Simulation summary

With DFT-r2SCAN, we obtain for the (010) face of monoclinic MgLa₂Pt₂Al₃ [Cm, no. 8] (10.8-Å-thick slab) a surface energy γ of 1.33 J/m^2.
Calculations on chlorine at the tellurium position (ClTe) (site 1 of 3) in tetragonal MgCd₅Te₆ [P4̄m2, no. 115] (on 1 of 12 sublattice sites) with optPBE-vdW (remark: doubtful) yield a total spin moment ms of the cell of 0.240 μB and a largest local spin magnetic moment μ_spin of 0.014 μB.
Calculations on a neutral Hg interstitial in Na2HgBr4 [Cmmm] (28-atom cell) with DFT (LDA) yield a calculated largest Eg near the Fermi energy of 1.253 eV and a calculated energy separation between the highest filled and lowest empty states of 0.462 eV.
Calculations on a substitutional zinc impurity (ZnAl) in hcp Al [P6₃/mmc, no. 194] (on 1 of 48 sublattice sites) with DFT (LDA) (remark: doubtful: it includes the strain energy of another functional's geometry) yield a substitution energy of 0.14 eV.
With r2SCAN+SOC, we obtain for tin at the indium position (SnIn) in D019 Ti₃In [P6₃/mmc, no. 194] (on 1 of 6 sublattice sites) a substitution energy of -0.63 eV.
Calculations on the (112̄0) face of trigonal CsNaPH [P3m1, no. 156] (15.2-Å-thick slab) with DFT-r2SCAN yield a surface energy γ of 0.35 J/m^2.
With SCAN+rVV10, we obtain for nickel at the chromium position (NiCr) (site 3 of 4) in triclinic TlCr₃Se₅ [P1̄, no. 2] (on 1 of 12 sublattice sites) (remark: doubtful: it includes the strain energy of another functional's geometry) a substitution energy of 1.59 eV.
With DFT-PBEsol, we obtain for CaCu4Sb2 [P42/mnm] a cell volume per atom of 17.6 Å³/atom.
With HLE17, we obtain for tetragonal Ag₂HgSiS₄ [I4̄2m, no. 121] an orientationally averaged effective hole mass (harmonic average) of 1.146 m_e.
With DFT-r2SCAN, we obtain for tetragonal Nb₂Co₂In [P4/mbm, no. 127] a formation energy of -0.07 eV/atom.
With DFT (LDA), we obtain for a neutral germanium-on-tin antisite (GeSn) in tetragonal Sn₂GeSi [I4̄2d, no. 122] (32-atom supercell, referenced to the pure elements) (remark: doubtful: it includes the strain energy of another functional's geometry) a defect formation energy of 0.12 eV.
Calculations on rubidium at the barium position (RbBa) in monoclinic BaMgSiS₄ [P2₁/m, no. 11] (on 1 of 4 sublattice sites) with DFT-HSE06 (remark: doubtful: it includes the strain energy of another functional's geometry) yield a substitution energy of 3.26 eV.